DFT results

Co2 Fe1 Pt1 (P4/mmm, tetragonal) / DFT-r2SCAN / mass per unit volume: 12.30 g cm⁻³ / decomposition energy ΔE$_{d}$ (compound minus competing phases): 49 meV per atom / cohesive energy of the solid: 5.11 eV/atom / total density of states (TDOS) at E$_{F}$: 0.72 per eV per atom